First-principles data

Ba3Zn4 (Immm)
functional: r²SCAN
calculated density: 4.84 g/cc
decomposition energy (negative if stable): 32 meV atom⁻¹
cohesive energy Ec: 1.89 eV per atom
D(EF): 0.75 per eV per atom

InS6Sc3 (R3)
functional: HSE
calculated minimum direct band gap: 2.85 eV
calculated density: 3.43 g/cc
decomposition energy (negative if stable): 49 meV atom⁻¹

GeSSc2 (R-3m)
functional: Meep, on r2SCAN
wire-grid PER at 193 nm: 21.3 dB
wire grid polarizer transmission (193 nm): 28 %

rock-salt PSc (Fm-3m)
functional: r²SCAN
net magnetization: 0.00 Bohr magnetons per atom

Bi2InSe4 (R-3m)
functional: Meep, on r2SCAN+rVV10
wire-grid PER at 193 nm: 7.0 dB
wire grid polarizer transmission (193 nm): 21 %

CaF4Mg (C2/c), element: F, site: F2
functional: BSE on r2SCAN
redshift of the first fluorine K-edge peak from the conduction band onset by the Bethe-Salpeter equation: 1.4 eV
X-ray linear dichroism (XLD) at the fluorine K edge: 1.26 Mb

MoTeSe (Cm)
functional: r2SCAN+rVV10
formation energy from the elements: -0.52 eV per atom

MoN2Y (P-1)
functional: r²SCAN
calculated density: 7.39 g/cc
decomposition energy (negative if stable): 141 meV atom⁻¹
cohesive energy Ec: 6.00 eV per atom